Computed values

Q: What does PET-OMat-S (machine-learned potential) give for Ga₂GeTe [No. 122] (+3% biaxial strain in the (001) plane)?
A: The frequency of the lowest Γ-point optical mode (negative values denote imaginary frequencies) is 55.04 cm-1.

Task: estimate the DFT-LDA result for the calcium phosphide CaP₂ [No. 11].
Answer: frequency of the lowest Γ-point optical mode (negative values denote imaginary frequencies) 106.7 cm-1

Task: estimate the EAM (force field) result for the Ni-Al compound Ni₅Al [No. 65].
Answer: frequency of the lowest Γ-point optical mode (negative values denote imaginary frequencies) 194.9 cm-1

Q: What does SevenNet-l3i5 (machine-learned potential) give for the V-Co compound V₂Co₃ [No. 139] (at 4 GPa)?
A: The frequency of the lowest Γ-point optical mode (negative values denote imaginary frequencies) is 111.1 cm-1.

Q: What does AM05 give for LaSc2Zn [P4/mmm]?
A: The frequency of the lowest Γ-point optical mode (negative values denote imaginary frequencies) is 89.47 cm-1.

Task: estimate the DFT (PBEsol) result for the lead tin zinc sulfide PbSn₂ZnS₄ [No. 8] (-1.5% biaxial strain in the (100) plane).
Answer: frequency of the lowest Γ-point optical mode (negative values denote imaginary frequencies) 49.66 cm-1

Task: estimate the r²SCAN+D3(BJ) result for AsF₄ [No. 1] (at 4.5 GPa).
Answer: frequency of the lowest Γ-point optical mode (negative values denote imaginary frequencies) 23.19 cm-1

Task: estimate the DFT (PBEsol) result for the La-Sc-Ga compound LaScGa₂ [No. 225].
Answer: frequency of the lowest Γ-point optical mode (negative values denote imaginary frequencies) 146.3 cm-1, EPC constant λ 0.293 and electron mean free path at 300 K 8.117 nm

Task: estimate the hybrid DFT (HSE06) result for D019 MoIr₃ (+1.5% biaxial strain in the (0001) plane).
Answer: frequency of the lowest Γ-point optical mode (negative values denote imaginary frequencies) 97.43 cm-1

Q: What does DFT (PBEsol) give for the magnesium hafnium carbide MgHf₂C [No. 166]?
A: The frequency of the lowest Γ-point optical mode (negative values denote imaginary frequencies) is 123.9 cm-1, the 300 K lattice-scattering resistivity in the basal plane is 21.07 micro-ohm cm, the phonon-limited electrical resistivity ρ_c at 300 K is 43.53 micro-ohm cm, the EPC constant λ is 0.289 and the electron mean free path at 300 K is 9.388 nm.

Task: estimate the PET-OMAD-S+D3(BJ) (machine-learned potential) result for LiLaNBr [No. 160].
Answer: frequency of the lowest Γ-point optical mode (negative values denote imaginary frequencies) 33.46 cm-1, average lattice thermal conductivity at 300 K 2.183 W m⁻¹ K⁻¹, basal-plane (⊥ c) lattice thermal conductivity at T = 300 K 2.924 W m⁻¹ K⁻¹, κ_L,c(300 K) 0.701 W m⁻¹ K⁻¹ and average κ_L at 300 K (isotopically pure) 2.194 W m⁻¹ K⁻¹

Task: estimate the AM05 result for antiperovskite Sr₃PbO [No. 221].
Answer: frequency of the lowest Γ-point optical mode (negative values denote imaginary frequencies) 70.84 cm-1